| formula | symmetry | theory | average interband dielectric loss factor ε″ over the 800–2500 nm band |
|---|---|---|---|
| Ni2PtAu | P4/nmm | r²SCAN | 45 |
| Sc3Zn4Ge2 | P-62m | r²SCAN | 23 |
| ScTe3 | P21/m | r2SCAN+rVV10 | 13 |
| Ca3Pd2Sn4 | C2/m | r²SCAN | 30 |
| Sc4Ni3Zn | P4/mmm | r²SCAN | 16 |
| TaNbSi4 | C2/m | r²SCAN | 16 |
| Sc6GaBi2 | P-62m | r²SCAN | 19 |
| La2GeAs | Cmcm | r2SCAN+rVV10 | 14 |
| MoPd3 | I4/mmm | r²SCAN | 42 |
| Sc2Pt4SnSi | Amm2 | r²SCAN | 20 |
| TiNi4Al3 | P4/mmm | r²SCAN | 20 |
| Ca4Pt3Ge | Pmm2 | r²SCAN | 20 |
| PdAsSe3 | P21/m | r2SCAN+rVV10 | 27 |
| Sc2CoNi | P4/mmm | r²SCAN | 14 |
| Sc2ZrNi3 | Cmmm | r²SCAN | 20 |
| Ti4Ga5Sn | P4/m | r²SCAN | 36 |